Compound  Symmetry  System  Theory  Result
WCo₃Al₂  P4/mmm, no. 123  +1.5% biaxial strain in the (001) plane  DFT (PBEsol)  electronic density of states near the Fermi level (within about 0.2 eV) 0.502 states/eV per atom; total energy per atom referenced to zero strain 6.572 meV/atom; mean in-plane normal stress in the tension-positive convention 5.763 GPa
RhIrCu₄  P4/mmm, no. 123  -  r²SCAN+SOC  electronic density of states near the Fermi level (within about 0.2 eV) 0.836 states/eV per atom
TaAu5  C2/m  +3% biaxial strain in the (001) plane  DFT-LDA  electronic density of states near the Fermi level (within about 0.2 eV) 0.531 states/eV per atom; total energy per atom referenced to zero strain 22.09 meV/atom; mean in-plane normal stress in the tension-positive convention 6.637 GPa
RbRaF₆  Pm3̄, no. 200  +2% uniaxial strain along [001], other dimensions held  mBEEF  electronic density of states near the Fermi level (within about 0.2 eV) 1.445 states/eV per atom
Hf₄IrAu  P4/mmm, no. 123  +3% uniaxial strain along [001], other dimensions held  DFT (PBEsol)  electronic density of states near the Fermi level (within about 0.2 eV) 0.534 states/eV per atom; total energy per atom referenced to zero strain 10.32 meV/atom; tension-positive uniaxial stress 5.596 GPa
PtPd₃  P6̄m2, no. 187  on the lattice of PtAu3  DFT (PBEsol)  electronic density of states near the Fermi level (within about 0.2 eV) 2.477 states/eV per atom; average band velocity magnitude at EF 2.234 10⁵ m/s; directionally averaged bare plasma frequency 5.548 eV; in-plane Drude plasma frequency 5.986 eV; c-axis unscreened plasma energy 4.548 eV; direction-averaged ρλ 4.961 10⁻¹⁶ Ω m²
NiAl4Si  P4/mmm  -  hybrid DFT (HSE06)  electronic density of states near the Fermi level (within about 0.2 eV) 0.272 states/eV per atom; isotropic shear modulus μ (Hill approximation) 55.49 GPa; Hill Young's modulus EH 140.9 GPa; elastic constant C11 180.4 GPa; elastic constant C12 73.06 GPa; elastic constant C13 64.19 GPa
MoRu  Pmma  -  DFT-LDA  electronic density of states near the Fermi level (within about 0.2 eV) 1.202 states/eV per atom
Nb₂V₃Al  R3̄m, no. 166  -  r²SCAN-L  electronic density of states near the Fermi level (within about 0.2 eV) 1.071 states/eV per atom
black phosphorus  Cmce, no. 64  -2.25% uniaxial strain along [100]  DFT-LDA  electronic density of states near the Fermi level (within about 0.2 eV) 0.056 states/eV per atom; total energy per atom referenced to zero strain 3.956 meV/atom; tension-positive uniaxial stress -3.284 GPa
Al₃N₂P  I4̄m2, no. 119  on the lattice of Ga3N2P  N12  electronic density of states near the Fermi level (within about 0.2 eV) 0.047 states/eV per atom
ordered Hf₁.₅Ti₀.₅Rh  P4mm, no. 99  -2.25% biaxial strain in the (001) plane, other dimensions held  TASK  electronic density of states near the Fermi level (within about 0.2 eV) 0.524 states/eV per atom
PdAu4Sn  C2/m  +2.25% biaxial strain in the (010) plane, other dimensions held  hybrid DFT (HSE06)  electronic density of states near the Fermi level (within about 0.2 eV) 0.268 states/eV per atom
Sr3AlO  Pm-3m  -  DFT-LDA  electronic density of states near the Fermi level (within about 0.2 eV) 1.038 states/eV per atom; isotropic shear modulus μ (Hill approximation) 27.59 GPa; Hill Young's modulus EH 69.54 GPa; elastic constant C11 73.53 GPa; elastic constant C12 35.71 GPa; elastic constant C44 35.54 GPa
Zr₂BiSb  R3m, no. 160  -1.5% uniaxial strain along [0001]  r²SCAN-L  electronic density of states near the Fermi level (within about 0.2 eV) 0.321 states/eV per atom; average band velocity magnitude at EF 2.807 10⁵ m/s
beta-diniobium nitride  P3̄1m, no. 162  -  TM  electronic density of states near the Fermi level (within about 0.2 eV) 0.391 states/eV per atom
TaTe₂ (tantalum ditelluride)  P6₃/mmc, no. 194  on the lattice of VTe2  r²SCAN+rVV10  electronic density of states near the Fermi level (within about 0.2 eV) 0.780 states/eV per atom
ErCoAg  Imma, no. 74  -  DFT (PBEsol)  electronic density of states near the Fermi level (within about 0.2 eV) 2.480 states/eV per atom; spin polarisation in the vicinity of the Fermi level -81.26 %; maximum atom-resolved spin moment 2.413 Bohr magnetons
WPt₃Cu₂  P4/mmm, no. 123  -  hybrid DFT (HSE06)  electronic density of states near the Fermi level (within about 0.2 eV) 0.397 states/eV per atom
B19′ NiTi  -  -2% uniaxial strain along [100]  TASK  electronic density of states near the Fermi level (within about 0.2 eV) 0.419 states/eV per atom; average band velocity magnitude at EF 2.930 10⁵ m/s
BaAg₂AuZn  I4mm, no. 107  -  HISS  electronic density of states near the Fermi level (within about 0.2 eV) 0.376 states/eV per atom
HfZrPtN  P-6m2  -  hybrid DFT (HSE06)  electronic density of states near the Fermi level (within about 0.2 eV) 0.581 states/eV per atom
Ag4Al  Immm  -  DFT (PBEsol)  electronic density of states near the Fermi level (within about 0.2 eV) 0.245 states/eV per atom; isotropic shear modulus μ (Hill approximation) 32.56 GPa; Hill Young's modulus EH 89.45 GPa; isotropic Poisson ratio (VRH) 0.373; longitudinal wave velocity of the polycrystalline aggregate 4.159 km s⁻¹; transverse elastic wave velocity in the polycrystal 1.869 km s⁻¹
TaCuSe₂  P6₃mc, no. 186  -  DFT (r2SCAN)  electronic density of states near the Fermi level (within about 0.2 eV) 0.039 states/eV per atom
W₂RuCu  Cmmm, no. 65  -  LDA (VWN)  electronic density of states near the Fermi level (within about 0.2 eV) 0.598 states/eV per atom
Ce3YO  Pm-3m  at 0.5 GPa  DFT (PBEsol)  electronic density of states near the Fermi level (within about 0.2 eV) 2.374 states/eV per atom
V₂Os  P3̄m1, no. 164  on the lattice of Nb2Os  DFT (r2SCAN)  electronic density of states near the Fermi level (within about 0.2 eV) 0.642 states/eV per atom
SnSi₂  I4₁/amd, no. 141  on the lattice of GeSi2  SOGGA11  electronic density of states near the Fermi level (within about 0.2 eV) 0.117 states/eV per atom
SrFeCoSi₂  I4̄m2, no. 119  +0.75% biaxial strain in the (001) plane  WC  electronic density of states near the Fermi level (within about 0.2 eV) 0.579 states/eV per atom
Au₂Ag₂Al  I4/mmm, no. 139  on the lattice of Pd2Ag2Al  hybrid DFT (HSE06)  electronic density of states near the Fermi level (within about 0.2 eV) 0.208 states/eV per atom
Pd₂P  Fm3̄m, no. 225  -  r²SCAN+rVV10  electronic density of states near the Fermi level (within about 0.2 eV) 0.633 states/eV per atom; average band velocity magnitude at EF 6.198 10⁵ m/s; directionally averaged bare plasma frequency 6.836 eV; direction-averaged ρλ 7.160 10⁻¹⁶ Ω m²
Hf₄Cr  I4/m, no. 87  on the lattice of Hf4W  vdW-DF3-opt1  electronic density of states near the Fermi level (within about 0.2 eV) 1.268 states/eV per atom